DFT results

alpha-aluminum oxide in R-3c, No. 167, Mg_{Al}-Mg_{Al} pair, minimum-energy configuration at every charge state by DFT-r2SCAN (remark: the supercell may bias an open shell's anisotropy; not checked against measurements) => slope of the defect formation energy versus biaxial strain in the (001) plane (tensile positive) for charge state 0 -220 meV/%, strain derivative of the defect formation energy for uniaxial stress along [100] (tensile strain positive), charge state 0, minimum over defect orientations -108 meV/%, maximum ∂E_form/∂ε over orientations, uniaxial tension along [100] with lateral relaxation, charge state 0 -50 meV/%
C-type yttria, Ge_{Y}-O_{i} pair, minimum-energy configuration at every charge state by DFT-HSE06 (remark: the supercell may bias an open shell's anisotropy; not checked against measurements) => lowest (most negative or least positive) strain derivative of the formation energy among defect orientations, (001) biaxial tension, charge state +2, Fermi level at the valence band maximum 2 meV/%, max. slope of formation energy vs. (001) biaxial tensile strain across orientational variants of the defect, q = +2, EF = VBM 50 meV/%, strain derivative of the defect formation energy for uniaxial stress along [110] (tensile strain positive), charge state +2, EF at the VBM, minimum over defect orientations -38 meV/%, max ∂E_form/∂ε for [110] uniaxial stress, tension positive, maximum taken over orientations, charge state q = +2, εF = VBM 40 meV/%
alpha-quartz silica in P3_221, No. 154, V_{O}-V_{Si} pair, minimum-energy configuration at every charge state by DFT-HSE06 (remark: the supercell may bias an open shell's anisotropy; depends on the cell's size; not checked against measurements) => slope of defect formation energy vs. (001) biaxial tensile strain, charge state -1, Fermi level at VBM -31 meV/%, strain derivative of the defect formation energy for uniaxial stress along [100] (tensile strain positive), charge state -1, EF at the VBM, minimum over defect orientations -82 meV/%, max ∂E_form/∂ε for [100] uniaxial stress, tension positive, maximum taken over orientations, charge state q = -1, εF = VBM 77 meV/%
m-hafnia, Ta_{Hf}-Y_{Hf} pair, minimum-energy configuration at every charge state by DFT-r2SCAN (remark: the supercell may bias an open shell's anisotropy; not checked against measurements) => slope of defect formation energy vs. (001) biaxial tensile strain, charge state -1, Fermi level at VBM -115 meV/%, dE^f/dε under [100] uniaxial tension, charge state -1, EF = EV -76 meV/%
HZO (HfZrO4) in Pc, No. 7, C_{O}-La_{Zr} pair, atomically ordered alloy, global-minimum geometry for each charge state q by DFT-HSE06 (remark: the supercell may bias an open shell's anisotropy; not checked against measurements) => slope of the defect formation energy versus biaxial strain in the (001) plane (tensile positive) for charge state 0 -236 meV/%, dE_f/dε (uniaxial stress ∥ [100], tensile ε > 0, q = 0) -97 meV/%
rutile SnO2, Re substitutional on Sn, ground-state configuration in each charge state by DD-r2SCAN (remark: the supercell may bias an open shell's anisotropy; not checked against measurements) => slope of defect formation energy vs. (001) biaxial tensile strain, charge state +1, Fermi level at VBM 85 meV/%, dE^f/dε under [100] uniaxial tension, charge state +1, EF = EV 17 meV/%
A-lanthana, Zr_{La}-V_{O} pair, minimum-energy configuration at every charge state by DFT-r2SCAN (remark: the supercell may bias an open shell's anisotropy; not checked against measurements) => slope of defect formation energy vs. (001) biaxial tensile strain, charge state +2, Fermi level at VBM 255 meV/%, strain derivative of the defect formation energy for uniaxial stress along [100] (tensile strain positive), charge state +2, EF at the VBM, minimum over defect orientations 48 meV/%, max ∂E_form/∂ε for [100] uniaxial stress, tension positive, maximum taken over orientations, charge state q = +2, εF = VBM 51 meV/%
β-gallium(III) oxide, Ca_{Ga}-Ge_{Ga} pair, minimum-energy configuration at every charge state by DD-r2SCAN (remark: the supercell may bias an open shell's anisotropy; not checked against measurements) => slope of defect formation energy vs. (001) biaxial tensile strain, charge state +1, Fermi level at VBM -226 meV/%, dE^f/dε under [100] uniaxial tension, charge state +1, EF = EV -53 meV/%
sinoite (disilicon dinitride oxide), N_{O}-N_{O} pair, minimum-energy configuration at every charge state by DFT-HSE06 (remark: the supercell may bias an open shell's anisotropy; not checked against measurements) => slope of defect formation energy vs. (001) biaxial tensile strain, charge state +1, Fermi level at VBM -124 meV/%, dE^f/dε under [100] uniaxial tension, charge state +1, EF = EV 23 meV/%